Simulation summary

monoclinic MgGe2I6 [C2/m]
functional: MS0
hole eff. mass (directional harmonic avg.): 0.921 mₑ

cubic TiMo2Al [F-43m]
functional: r²SCAN-L
electronic DOS in a window of about ±0.2 eV centered on the Fermi energy: 1.080 states/eV per atom
average Fermi velocity: 2.413 10⁵ m/s

tetragonal La2Rh3AuGa4 [P-4m2], neutral H interstitial defect (H_i), supercell size: 30 atoms, reference: pure elements
functional: DFT (r2SCAN)
formation energy: -0.05 eV

tetragonal Sr2Ca2SbBiO [I4mm], P incorporated on the Bi sublattice (P_Bi), 1-in-5 replacement
functional: hybrid DFT (HSE06)
lattice parameter a: 4.779 Å
lattice constant c: 16.98 Å
⟨dNN⟩ (dopant site, 9-fold coordination): 3.259 Å
per-atom volume change ΔV/V0: -1.961 %

Hf2PdGe2 [P4/mbm], (100) surface, 6.5 Å film
functional: mBEEF
work function φ: 3.78 eV

hexagonal Mn2Ge [P63/mmc], (10-10) facet, 3.6 Å slab
functional: hybrid DFT (HSE06)
electronic DOS in a window of about ±0.2 eV centered on the Fermi energy: 0.326 states/eV per atom
near-EF spin polarization: 31.95 %
highest spin magnetic moment among all atomic sites: 4.157 μB

monoclinic germania [C2/m], (100) facet, 13.7 Å slab
functional: HISS
remark: doubtful: it includes the strain energy of another functional's geometry
γ_surf: 0.86 J/m2

C11b Cr2Al, Hf incorporated on the Cr sublattice (Hf_Cr), 1-in-18 replacement
functional: DFT (LDA)
remark: doubtful: it includes the strain energy of another functional's geometry
ΔE_sub: 1.37 eV

monoclinic TaTiP2 [Pc]
functional: RPA@PBEsol
remark: doubtful: it includes the strain energy of another functional's geometry
energy relative to the composition-weighted average of TiP and TaP in their I41md forms: 12.54 meV atom⁻¹

cubic ScRh3B [Pm-3m], neutral B vacancy (V_B), 35-atom supercell
functional: hybrid DFT (HSE06)
electronic DOS in a window of about ±0.4 eV centered on the Fermi energy: 0.494 states/eV per atom

tetragonal InAl2NP2 [I-4m2], neutral N vacancy (V_N), 30-atom supercell
functional: hybrid DFT (HSE06)
calculated width of the largest electronic gap close to EF: 0.705 eV
calculated HOMO-LUMO gap: 0.000 eV

tetragonal Mg2ScZn [I4/mmm], (100) facet, 9.0 Å slab
functional: DFT (r2SCAN)
electronic DOS in a window of about ±0.2 eV centered on the Fermi energy: 0.595 states/eV per atom

orthorhombic AuCu3In [Imma], (001) facet, 12.7 Å slab
functional: optPBE-vdW
work function φ: 4.44 eV

orthorhombic ordered Cd0.8Hg0.2S0.8Se0.2 [Imm2], (010) facet, 6.3 Å slab
functional: hybrid DFT (HSE06)
calculated electronic band gap: 2.12 eV

K2CdGeO4 [I-4], (100) surface, 14.7 Å film
functional: HISS
ionisation energy: 7.28 eV

orthorhombic Cu2MnSiS4 [Pmn21], neutral Si on the Cu site (Si_Cu), supercell size: 32 atoms, reference: pure elements
functional: DFT (r2SCAN)
formation energy: 2.93 eV